Simulation summary

[HLE17] RbK2H2F (I4/mmm, #139), (001) face, 8.4 Å film: electron affinity = 0.89 eV
[DFT-HSE06] ordered Mg0.5Hg0.5O (C2/c, #15), (001) face, 5.3 Å film: electron affinity = 2.71 eV
[DFT-HSE06] RbAuC2 (P4/mmm, #123), (110) face, 15.8 Å film: electron affinity = 2.38 eV
[rev-vdW-DF2] ordered In0.5Ga0.5S0.75Se0.25 (Cm, #8), two-dimensional crystal, 1 layer (remark: doubtful): electron affinity = 4.63 eV
[DFT-PBEsol] YTlSeTe (P-6m2, #187), (11-20) face, 4.2 Å film: electron affinity = 3.28 eV
[mBEEF] InAl3P4 (Cm), (010) surface, 3.9 Å film: electron affinity = 3.70 eV
[DFT-PBEsol] Rb2CdSnTe4 (I-42m), (100) surface, 8.8 Å film: electron affinity = 4.02 eV
[HISS] Y2Sc2AlN5 (C2/m, #12), (100) face, 14.1 Å film: electron affinity = 2.59 eV
[DFT-HSE06] ordered HgSe0.2Te0.8 (Cm, #8), (010) face, 6.8 Å film: electron affinity = 4.04 eV
[DFT-PBEsol] SrAgBiSe3 (P21/m, #11), (010) face, 6.3 Å film: electron affinity = 3.83 eV
[DFT-PBEsol] ordered In0.5Al0.5Se (R3m, #160), (11-20) face, 3.7 Å film: electron affinity = 4.83 eV
[rVV10] NaSrAs (F-43m, #216), (110) face, 10.1 Å film: electron affinity = 3.03 eV
[DFT-HSE06] Tl4InI5 (Immm, #71), (010) face, 6.9 Å film: electron affinity = 2.33 eV
[DFT-r2SCAN] ordered In0.2Al0.8P0.4As0.6 (Imm2, #44), (100) face, 4.0 Å film: electron affinity = 3.41 eV
[LAK] Rb2PdI6 (I4/m, #87), (101) face, 6.3 Å film: electron affinity = 4.96 eV
[DFT-r2SCAN] BaCuBiTe3 (P21/m, #11), (010) face, 8.8 Å film: electron affinity = 3.23 eV